isolated neutral Ni–Tc diatomic system, lowest electronic state found; scalar-relativistic r2SCAN; HOMO energy at 0.3 Å -3.43 eV; HOMO energy at 0.35 Å -4.17 eV; HOMO energy at 0.4 Å -4.45 eV; HOMO energy at 0.45 Å -4.60 eV; HOMO energy at 0.5 Å -4.58 eV; HOMO energy at 0.6 Å -4.56 eV
an isolated pair of neutral Al and Y atoms, lowest electronic state found; scalar-relativistic r2SCAN; HOMO energy at 0.2 Å -1.50 eV; HOMO energy at 0.25 Å -5.47 eV; HOMO energy at 0.3 Å -5.49 eV; HOMO energy at 0.35 Å -4.57 eV; HOMO energy at 0.4 Å -3.83 eV; HOMO energy at 0.45 Å -3.16 eV
isolated neutral K–Hg diatomic system, lowest electronic state found; scalar-relativistic r2SCAN; HOMO energy at 2.2 Å -1.90 eV; HOMO energy at 2.4 Å -2.37 eV; HOMO energy at 2.6 Å -2.40 eV; HOMO energy at 2.8 Å -2.43 eV; HOMO energy at 3 Å -2.47 eV; HOMO energy at 3.25 Å -2.51 eV
an isolated pair of neutral Na and V atoms, lowest electronic state found; scalar-relativistic r2SCAN; HOMO energy at 1.6 Å -3.39 eV; HOMO energy at 1.8 Å -3.39 eV; HOMO energy at 2 Å -3.36 eV; HOMO energy at 2.2 Å -3.18 eV; HOMO energy at 2.4 Å -2.98 eV; HOMO energy at 2.6 Å -2.84 eV
isolated neutral Mn–Kr diatomic system, lowest electronic state found; scalar-relativistic r2SCAN; HOMO energy at 0.6 Å -4.53 eV; HOMO energy at 0.7 Å -4.85 eV; HOMO energy at 0.8 Å -5.25 eV; HOMO energy at 0.9 Å -4.88 eV; HOMO energy at 1 Å -4.79 eV; HOMO energy at 1.1 Å -5.21 eV
isolated neutral Ga–Kr diatomic system, lowest electronic state found; scalar-relativistic r2SCAN; HOMO energy at 0.6 Å -3.45 eV; HOMO energy at 0.7 Å -2.37 eV; HOMO energy at 0.8 Å -2.27 eV; HOMO energy at 0.9 Å -2.26 eV; HOMO energy at 1 Å -2.29 eV; HOMO energy at 1.1 Å -2.33 eV
isolated neutral H–V diatomic system, lowest electronic state found; scalar-relativistic r2SCAN; HOMO energy at 0.6 Å -3.04 eV; HOMO energy at 0.7 Å -3.26 eV; HOMO energy at 0.8 Å -3.51 eV; HOMO energy at 0.9 Å -3.75 eV; HOMO energy at 1 Å -3.84 eV; HOMO energy at 1.1 Å -3.94 eV
an isolated pair of neutral Ge and Cs atoms, lowest electronic state found; scalar-relativistic r2SCAN; HOMO energy at 0.3 Å -2.77 eV; HOMO energy at 0.35 Å -2.21 eV; HOMO energy at 0.4 Å -2.56 eV; HOMO energy at 0.45 Å -4.08 eV; HOMO energy at 0.5 Å -3.12 eV; HOMO energy at 0.6 Å -3.64 eV